Simulation summary

When C14 VBe2 [P63/mmc] is calculated with r2SCAN, the ρ is 3.94 g/cm^3, the formation energy with respect to competing phases is -49 meV per atom, the atomization energy per atom is 4.34 eV per atom and the DOS at E_F is 0.53 per eV per atom. Experiment gives it a density of 3.8 g/cm³ (specific gravity). We ran r2SCAN on Co5 Ga1 Mn4 [R-3m, No. 166] and found that its ρ is 8.30 g/cm^3, its formation energy with respect to competing phases is 45 meV per atom, its atomization energy per atom is 4.10 eV per atom and its DOS at E_F is 0.70 per eV per atom.